AM05 gives a neutral Sn vacancy (site 1 of 3) in Sr2CaZn3Sn4 (space group P-4m2) (30-atom cell) a density of states within about 0.4 eV of the Fermi energy of 0.298 states/eV per atom.